[DFT-PBEsol] β-Si3N4(0001) with 6.0 NH2 and 6.0 NH per nm², band of the wag of NH2 bonded to Si (mixed with the Si-N stretch of NH2 bonded to Hf and Si; one mode per cell) at the reacting site after the step N-H* + N-Hf(NH2)3* → (N)2Hf(NH2)2* + NH3 (earlier: HfCl4 binds at N-H and loses Cl as HCl, then NH3 replaces the grafted group's Cl with NH2, releasing HCl (three times)), 1.5 nm² cell (remark: such values missed their lab check in r2SCAN+rVV10; the product may have lower forms): vibrational frequency in the harmonic approximation = 745 cm-1
[DFT-PBEsol] otherwise H-terminated Si(001)-2×1, band of the rock of GeH3 bonded to Ge (2 modes per cell) at the reacting site after the step Ge2H6(g) → Ge2H5* + H* (at the two atoms of one dimer (bare Si and bare Ge)), 2.4 nm² cell (remark: not checked against measurements; the product may have lower forms): IR band intensity per simulation cell (electric field along the surface normal) = 6.6 km/mol
[RPBE on rescaled r²SCAN geometries] IrSi (Pnma, no. 62), interstitial P (Pᵢ) diffusion, at rest P takes a site of Si and pushes that atom out (remark: not checked against measurements; the lowest interstitial has a host atom off its site, which may take a high barrier to reach; in the undisturbed crystal it would dissolve less, bind to vacancies more strongly and perhaps move faster; one hop wasn't confirmed by a DFT saddle, so a barrier may be higher): [010] migration barrier ΔE_mig without zero-point vibrational energy (ZPVE) = 1.10 eV, migration energy Em along [010] including r2SCAN ZPE = 1.08 eV
[r²SCAN on r²SCAN+rVV10 geometries] isolated slab with 6 metal-atom layers built from bulk P21/c ZrO₂ in the (001) orientation, 2×1 cell, bare, doped with 1 Si for Zr per 54 Å² cell, dopants in the outermost cation layer (remark: not checked against measurements): solution energy with α-cristobalite consumed and monoclinic ZrO₂ released = -0.671 eV per Si, doping-induced shift of the dopant-side vacuum level relative to the far-side vacuum level = -0.23 eV